DFT results

CoMnCaGe2 (I-4m2, no. 119) by r2SCAN => wavelength (dip in reflectance) 470 nm, reflectance (dip in reflectance) 43 %
ZnNb4GeC2 (P-6m2, no. 187) by r2SCAN => wavelength (dip in reflectance) 480 nm, reflectance (dip in reflectance) 45 %
AlNb4Ti (P2_1/m, no. 11) by r2SCAN => wavelength (dip in reflectance) 420 nm, reflectance (dip in reflectance) 50 %
In4Pd4Ba (I4/m, no. 87) by r2SCAN => wavelength (dip in reflectance) 510 nm, reflectance (dip in reflectance) 40 %
Ti4Ru7Sb6 (Im-3m) by r2SCAN => wavelength (dip in reflectance) 670 nm, reflectance (dip in reflectance) 51 %
ZrRh3Ge2 (P63/mmc) by r2SCAN => wavelength (dip in reflectance) 610 nm, reflectance (dip in reflectance) 43 %
NaZn13-type Co13La by r2SCAN => wavelength (dip in reflectance) 550 nm, reflectance (dip in reflectance) 55 %
Pt2BiO4 (I4_1/a, no. 88) by r2SCAN => wavelength (dip in reflectance) 720 nm, reflectance (dip in reflectance) 17 %
Ta3BC2 (I4/mmm, no. 139) by r2SCAN => wavelength (dip in reflectance) 650 nm, reflectance (dip in reflectance) 34 %
Al2ScLa2 (P4/mbm, no. 127) by r2SCAN => wavelength (dip in reflectance) 630 nm, reflectance (dip in reflectance) 50 %
K2TlC2O6 (C2/m, no. 12) by r2SCAN => wavelength (dip in reflectance) 570 nm, reflectance (dip in reflectance) 7 %
ordered Ti2Te2.5S0.5 (C2/m, no. 12) by r2SCAN => wavelength (dip in reflectance) 480 nm, reflectance (dip in reflectance) 39 %
Sn4AuPd3La2 (P-4m2, no. 115) by r2SCAN => wavelength (dip in reflectance) 450 nm, reflectance (dip in reflectance) 37 %
Ga2Co3Ta (P-3m1, no. 164) by r2SCAN => wavelength (dip in reflectance) 460 nm, reflectance (dip in reflectance) 48 %
ordered Cu3Sn0.5Si0.5 (Pmm2, no. 25) by r2SCAN => wavelength (dip in reflectance) 660 nm, reflectance (dip in reflectance) 39 %
CuMn4S8 (F-43m) by r2SCAN => wavelength (dip in reflectance) 510 nm, reflectance (dip in reflectance) 37 %
Ba2AuZn5 (Cmcm) by r2SCAN => wavelength (dip in reflectance) 410 nm, reflectance (dip in reflectance) 51 %
InRh4Sc3 (R-3m, no. 166) by r2SCAN => wavelength (dip in reflectance) 420 nm, reflectance (dip in reflectance) 34 %
Al7Cu4Mg3 (C2/m, no. 12) by r2SCAN => wavelength (dip in reflectance) 740 nm, reflectance (dip in reflectance) 71 %
Pt4La2CaGe3 (P-4m2, no. 115) by r2SCAN => wavelength (dip in reflectance) 400 nm, reflectance (dip in reflectance) 37 %
MgFe5 (F-43m) by r2SCAN => wavelength (dip in reflectance) 440 nm, reflectance (dip in reflectance) 54 %
ZnNi2Zr2 (P4/mbm, no. 127) by r2SCAN => wavelength (dip in reflectance) 460 nm, reflectance (dip in reflectance) 50 %
Ni2CoMn (P4/mmm, no. 123) by r2SCAN => wavelength (dip in reflectance) 630 nm, reflectance (dip in reflectance) 50 %
PdCaSr (Pnma, no. 62) by r2SCAN => wavelength (dip in reflectance) 450 nm, reflectance (dip in reflectance) 36 %